Calculations on a neutral Ti vacancy in Zr2TiIn in P4/mmm (32-atom cell, from the pure elements) with r²SCAN+SOC (remark: doubtful: it includes the strain energy of another functional's geometry) yield a formation energy E_f of 1.56 eV.
Calculations on a neutral Ge-on-N antisite defect (site 2 of 2) in trigonal Zr8Ge2C3N3 in No. 164 (pure-element reservoirs, 48-atom supercell) with PET-OMAD-S (machine-learned potential) yield a formation energy E_f of 4.72 eV.
Calculations on a neutral Au vacancy (site 2 of 3) in orthorhombic Au5Cu3 in No. 65 (32-atom cell, Au-rich growth conditions) with hybrid DFT (HSE06) (remark: doubtful: it includes the strain energy of another functional's geometry) yield a formation energy E_f of 0.89 eV.
With hybrid DFT (HSE06), we obtain for a neutral Si-on-C antisite defect in monoclinic Ge5Si2C in No. 8 (pure-element reservoirs, 32-atom supercell) (remark: doubtful: it includes the strain energy of another functional's geometry) a formation energy E_f of -2.12 eV.
With DFT (r2SCAN), we obtain for a neutral Zr vacancy in ZrNi5Al4 in P4/mmm (40-atom cell, from the pure elements) a formation energy E_f of 2.36 eV.
With PET-OMat-S (machine-learned potential), we obtain for a neutral Ge vacancy (site 3 of 3) in triclinic SrGe2O5 in No. 2 (pure-element reservoirs, 48-atom supercell) a formation energy E_f of 8.18 eV.
With r²SCAN+SOC, we obtain for a neutral Rh vacancy (12-fold site) in tetragonal ZrRh5P in No. 123 (pure-element reservoirs, 28-atom supercell) a formation energy E_f of 2.16 eV.
With DFT (PBEsol), we obtain for neutral interstitial Ba in cubic BaSi2 in No. 212 (24-atom cell, Si-rich growth conditions) a formation energy E_f of 4.63 eV.